Computed values

With r2SCAN+rVV10, we obtain for BaS2Sn in Pmc21 an average atomic basin volume of barium from Bader analysis of 25.6 Å3, an average atomic basin volume of tin from Bader analysis of 25.1 Å3 and an average atomic basin volume of sulfur from Bader analysis of 30.4 Å3.
With r2SCAN, we obtain for AuBiC2Zr4 in P-6m2 an average atomic basin volume of zirconium from Bader analysis of 13.9 Å3, an average atomic basin volume of gold from Bader analysis of 27.2 Å3, an average atomic basin volume of carbon from Bader analysis of 15.2 Å3 and an average atomic basin volume of bismuth from Bader analysis of 29.7 Å3.
With r2SCAN, we obtain for Al3Mg2Pt in P63/mmc an average atomic basin volume of magnesium from Bader analysis of 6.3 Å3, an average atomic basin volume of platinum from Bader analysis of 40.9 Å3 and an average atomic basin volume of aluminum from Bader analysis of 16.0 Å3.
Calculations on PdSbSi in P21/c with r2SCAN yield an average atomic basin volume of palladium from Bader analysis of 18.9 Å3, an average atomic basin volume of silicon from Bader analysis of 15.8 Å3 and an average atomic basin volume of antimony from Bader analysis of 24.0 Å3.